molybdenum mononitride (MoN) (P6₃/mmc, hexagonal), neutral V_N center, 32-atom host supercell; PBE; density of states within about 0.4 eV of the Fermi level: 0.447 states/eV per atom
GeSiO4 (C2221), neutral Ge-on-Si antisite, 24-atom cell; HSE06@PBE; computed widest gap near the Fermi level: 5.782 eV; computed gap between filled and empty levels: 5.782 eV
In₂AlGaSe₂Te₂, nanosheet; WC (remark: doubtful: it includes the strain energy of another functional's geometry); energy of mixing from InGaSeTe and InAlSeTe as such sheets: -2.693 meV/atom
Sc₂Ge₂Te₅ (P-3m1, trigonal); rev-vdW-DF2; computed widest gap near the Fermi level: 0.652 eV; computed gap between filled and empty levels: 0.652 eV
Ti₂N₂ClBr (R3m, rhombohedral), Se_Cl center, site fraction 1/4; LDA (remark: doubtful: it includes the strain energy of another functional's geometry); substitution energy: 2.7 eV
TiAu₂ (I4/mmm, tetragonal); PBEsol; magnetic moment: 0.1 μB per atom
Ge₃Si₂C (P3m1, trigonal), Al_Si center (next to 4 Ge), site fraction 1/8; r2SCAN; density of states within about 0.4 eV of the Fermi level: 0.128 states/eV per atom
aluminium orthovanadate (AlVO₄) (I-4m2, tetragonal), (100) facet, film thickness 7.4 Å; PBE; surface energy: 0.1 J/m²